We ran Boltzmann equation in the hybrid HSE06 on beta-Si3N4 and found that its coherence fraction κ_C/κ_L at 300 K (HSE06, BTE) is 0.10 %, its lattice thermal conductivity anisotropy κ_max/κ_min at 300 K (HSE06) is 2.4, its κ_L along the lowest-κ_L direction (HSE06, 300 K) is 137.84 W/m-K, its average frequency-normalised phonon broadening at 300 K at the HSE06 level is 0.2 % and its average κ_L at 300 K (HSE06, BTE) is 200.27 W/m-K. Measurements on Si3N4 (P63/m) find a thermal conductivity of 20 W/(m K) (ceramic, 300 to 1260 K, hot-pressed, mean over range).
We ran r2SCAN on the (100) PtGaSnIrS2 surface in P21 and found that its ionization potential is 5.4 eV.
When Mg3B4H2 in P-3m1 (spin-orbit: if heavy) is calculated with anisotropic Eliashberg theory in r2SCAN, the anisotropic Migdal–Eliashberg critical temperature T_c (r²SCAN, SOC-corrected where applicable) is 39.2 K.
We ran HSE06 on ZrSn2Se4 in C2/m and found that its calculated bandgap is 1.2 eV.
We ran HSE06 on MgIn3SnP5 in C2221 and found that its calculated bandgap is 1.7 eV.
When Ti4Be2C5 in P-3m1 is calculated with r2SCAN, the formation enthalpy is -0.8 eV/atom.
We ran r2SCAN+rVV10 on the (3-1-21) K2Ba6Cd7Sn9Ge30 surface in R3 (remark: may be polar) and found that its surface energy per unit area is 0.8 J m-2.
When ordered AuSbTe0.5Se0.5 in P-1 is calculated with r2SCAN+rVV10, the net spin moment is 0.0 Bohr magnetons per atom.
We ran r2SCAN on the (311) surface of MgAg2Sn in Fm-3m (remark: perhaps lowered by a distortion) and found that its surface energy per unit area is 0.5 J m-2.
When β-ZrI2 is calculated with r2SCAN, the calculated bandgap is 0.3 eV. When ZrI2 (Pmn21) is measured, the band gap is 0.1 eV (β (WTe2 type), approximate, electrical).
We ran HSE06 on Li2AuTaTe4 in Pma2 and found that its calculated E_g^dir is 2.00 eV.
We ran r2SCAN on the (211) YMnCo4 surface in I-4m2 and found that its surface energy per unit area is 2.0 J m-2.
When CdBe4Te5 in I-4m2 is calculated with HSE06, the calculated E_g^dir is 2.50 eV.
We ran r2SCAN on PtHfO4 in P2/m and found that its LTC in the direction of easiest heat flow at 300 K from the phonon Boltzmann equation at the r2SCAN level is 34.95 W/m-K and its κ_lat/α_linear (r2SCAN, 300 K) is 6.66 MW/m.
When Ca2PO3N in Pnma is calculated with r2SCAN, the maximum phonon frequency ω_max at the Gamma point (no NAC) is 1137 1/cm.
When LuScIr2 in Fm-3m is calculated with r2SCAN, the net spin moment is 0.0 Bohr magnetons per atom.
When ZnSnS2 in P63mc is calculated with r2SCANh, the formation enthalpy is -0.6 eV/atom.
We ran HSE06 on In7Sb3Te6 in C2 and found that its formation enthalpy is -0.4 eV/atom.
We ran HSEsol on InGaTe2 in P63mc and found that its calculated E_g^dir is 1.02 eV, its crystal density is 5.57 g/cm3 and its formation energy ΔE_cp relative to the most competing phases is 23 meV per atom.
We ran r2SCAN on K3O in R-3c and found that its formation enthalpy is -0.8 eV/atom.
When LaMg2VN4 in P3121 is calculated with r2SCAN, the formation energy ΔE_cp relative to the most competing phases is 14 meV per atom.
We ran PBEsol on Al20Si4P15 in Pmma and found that its B_0 is 82 GPa.
We ran AMSET without the carriers' screening of phonons (r2SCAN's bands fitted to HSE06's, with spin-orbit coupling) on Bi2AsS2 in C2/m and found that its μ_h (AMSET, 900 K) is 27 cm2/V·s, its AMSET power factor S²σ at optimal hole doping at 900 K is 4.7 μW/(cm K²), its Seebeck coefficient calculated with AMSET at 900 K and a hole concentration of 10¹⁹ cm⁻³ is 32 μV K⁻¹, its p-type zT_max at 900 K for an assumed κ_lat is 0.23, its second-best-axis μ_p at 900 K computed with AMSET is 28 cm2/V·s and its 1/τ_POP (holes, pure crystal, 900 K) is 166.9 per ps.
When ordered AlTiTa0.625Nb0.375O6 in Cm is calculated with r2SCAN, the mean atomic volume is 10 Å^3/atom.
We ran G₀W₀@r2SCAN, before the exciton on C16H20B2N2 in P-1 and found that its calculated QP gap E_g (G₀W₀, no e–h interaction) is 3.63 eV.
We ran r2SCAN+rVV10 on the (010) surface of KNb3O8 in Cmcm and found that its surface energy per unit area is 0.3 J m-2.
We ran r2SCAN+rVV10 on CdTeO3 in Pbca and found that its crystal density is 5.90 g/cm3, its formation energy ΔE_cp relative to the most competing phases is 34 meV per atom and its E_coh is 3.73 eV/atom. In experiments on CdTeO3 (cubic), the density is 5.99 g/cm³.
We ran Meep, on r2SCAN on LuB12 in Fm-3m and found that its wire-grid polarisation extinction ratio for 365 nm light is 23.9 dB and its wire-grid polarizer transmittance at 365 nm is 67 %.
When Li2Ge2Te3 in R-3m is calculated with r2SCANh, the net spin moment is 0.0 Bohr magnetons per atom.
We ran r2SCAN on RbKBa2Ti2Nb2O12 in Pm and found that its max. k_t² is 52.9 %, its maximum longitudinal piezoelectric constant e_33 is 6.40 C/m², its max. clamped-film piezoelectric constant e31,f is 18.13 C/m², its highest longitudinal piezoelectric g constant is 144.3 mV m/N, its largest ratio of the squared effective piezoelectric coefficient e31,f to the absolute permittivity is 169.3 GPa and its d_h is 24.3 pC/N.
We ran QSGW with the vertex on Si4As2O11 in P1 and found that its QP energy gap at the vertex-corrected QSGW level is 9.06 eV and its minimum vertical gap E_g,dir at the vertex-corrected QSGW level is 9.15 eV.
We ran r2SCAN on the (211) surface of CuCo2O4 in I41/amd (remark: may be polar) and found that its surface energy per unit area is 1.6 J m-2.